Task: estimate the r2SCAN+rVV10 result for ordered CdSn0.5Ge0.5As2 (I-4, #82) (calculated at 600 K).
Answer: size of cubic forces relative to harmonic forces in per cent for classical thermal motion 26, four-phonon share of heat-carrying phonon scattering in per cent 28 and wave-like tunneling share of κ_L in percent 4

Task: estimate the r2SCAN+SOC result for holes in 3R-MoSeS (R3m) (remark: The undoped crystal's own electrons and holes change the coefficient by 10 μV/K or more up to 10¹⁸ per cm³ at 900 K, and the second set's often at heavier doping and lower temperature too. Those values hang on the gap, and on giving electrons and holes the same relaxation time. r2SCAN usually makes a gap too narrow. HSE06 gives these bands a gap of 1.33 eV).
Answer: maximum S²σ/τ at 300 K 3.9 ×10¹⁰ W/(m K² s), maximum S²σ/τ at 600 K 11 ×10¹⁰ W/(m K² s) and maximum S²σ/τ at 900 K 20 ×10¹⁰ W/(m K² s)

Task: estimate the r2SCAN+rVV10 result for SnTeSe4 (P2/m, #10) (calculated at 600 K).
Answer: median v_g (heat carriers, lowest-κ direction) 1.1 km/s and median lifetime of heat-carrying phonons along the direction of lowest thermal conductivity 26 ps

Task: estimate the r2SCAN+U result for BaSrNiWO6 (F-43m, #216).
Answer: net magnetic moment μ 0.00 μB/atom